Computed values

Formula  Symmetry  Case  Functional  Result
tetragonal BaF4Sr  P4/mmm, No. 123  ε_biax = +2% in the (100) plane  PET-MAD-S 1.6 (machine-learned potential)  E_strain 5.349 meV/atom; mean in-plane stress (negative in compression) 2.260 GPa
trigonal N2ScY  P3m1, No. 156  -  GGA-PBE  computed Eg 1.25 eV